DFT results

PET-OMat-S (machine-learned potential) run on Ir2Zn2B (space group P4/mbm), (100) surface, 11.3 Å film finished: surface energy γ = 2.20 J/m^2
LDA run on Y3Al (space group Pm-3m, No. 221), (1 1 1) slab, 5.4 Å film finished: calculated band-gap energy = 0.00 eV
WC run on CdTe (space group Pbca), (010) surface, 4.6 Å film finished: valence band maximum below the vacuum level = 5.68 eV [observed: CdTe (F-43m): ionisation energy 5.72 eV]
r2SCAN run on Sc4AsTe3Se (space group Cm, No. 8) finished: formation energy from the elements = -1.49 eV atom⁻¹
r2SCAN run on Co5NiGa6 (space group Cmmm, No. 65) finished: net spin moment = 0.26 μ_B/atom
PBEsol run on Zn8S3Se4Te (space group Pm, No. 6) finished: calculated maximum bandgap in the neighbourhood of the Fermi energy = 0.796 eV, calculated E_gap (HOMO-LUMO) = 0.796 eV
HSE06 run on La6YS8 (space group I4/mmm, No. 139), neutral vacancy on the lanthanum sublattice, 30-atom cell, from the pure elements (remark: doubtful: it includes the strain energy of another functional's geometry) finished: defect formation energy = 2.56 eV
r2SCAN run on ordered PbSe0.25Te0.75 (space group P-1, No. 2), aluminum on the lead site (next to 1 Se and 5 Te), 1 in 16 finished: calculated maximum bandgap in the neighbourhood of the Fermi energy = 0.786 eV, calculated E_gap (HOMO-LUMO) = 0.000 eV